Ag4Al3 [C2/m]
functional: r2SCAN
computed band gap Eg: 0.0 eV

TiMoN [P4/nmm, No. 129], (100) facet, slab thickness = 7.6 Å
functional: LDA
average DOS within approximately ±0.2 eV of the Fermi level: 0.750 states/eV per atom

Co4Pd [P-3m1]
functional: PBEsol
aggregate shear-wave velocity VS: 3.248 km s⁻¹
elastic-constant Debye temperature TD: 480.2 K

CsRbAuP [Amm2, No. 38], phosphorus-site germanium (6-fold site), substitution level 1/8
functional: r2SCAN
unit-cell edge length a: 6.648 Å
lattice parameter b: 10.67 Å
c: 7.633 Å
average distance from the impurity site to the 2 nearest atoms: 2.496 Å
ΔV_atom/V_atom: 1.312 %

LaPtAuSi2 [P4/nmm, No. 129]
functional: PET-OMat-S (machine-learned potential)
mean atomic volume: 19 Å³ per atom

CsICl6 [R-3m, No. 166], neutral cesium-site vacancy, 32-atom supercell, elemental reference states
functional: HSE06
remark: doubtful: it includes the strain energy of another functional's geometry
energy of formation: 5.7 eV

AlVO4 [P2/c], neutral O vacancy (next to 2 Al and 1 V), 24-atom cell, from the pure elements
functional: r2SCAN
energy of formation: 3.9 eV

RbNbCl6 [R-3, No. 148]
functional: HSE06
mean atomic volume: 31 Å³ per atom

Pd3Au2In2Sn [R3m, No. 160]
functional: PBEsol
remark: without LO-TO splitting
highest-frequency Γ mode without LO–TO splitting: 206 cm^-1

Ba3Cu2Si4 [C2/m, No. 12]
functional: HSE06
average DOS within approximately ±0.4 eV of the Fermi level: 0.424 states/eV per atom

La2RuAlO6 [R-3, No. 148], (11-20) facet, slab thickness = 5.5 Å
functional: HSE06
magnetic moment: 0.3 μB/atom

Sr2P [Fd-3m, No. 227], (001) facet, slab thickness = 6.2 Å
functional: r2SCAN
average DOS within approximately ±0.2 eV of the Fermi level: 0.795 states/eV per atom